First-principles data

Cl<sub>4</sub>K<sub>2</sub>Pt (P4/mmm, no. 123) by r2SCAN+rVV10 -> single-axis rms displacement u<sub>rms</sub> (K, 298 K) 0.158 Å, single-axis rms displacement u<sub>rms</sub> (Pt, 298 K) 0.128 Å, single-axis rms displacement u<sub>rms</sub> (Cl, 298 K) 0.149 Å
Ag<sub>2</sub>SiTe<sub>4</sub>Zn (I-42m, no. 121) by r2SCAN+rVV10 and r2SCAN -> Tr(ε<sub>∞</sub>)/3 9.73
CaFeO<sub>6</sub>Te (P312, no. 149) by r2SCAN+U -> net magnetization 0.44 Bohr magnetons per atom
AlBO<sub>4</sub>Sr (Pccn, no. 56), at 600 K by r²SCAN -> median free path of the heat carriers 1.7 nm, median group velocity of heat-carrying phonons 2.2 km s⁻¹, median relaxation time τ of the heat carriers 0.76 ps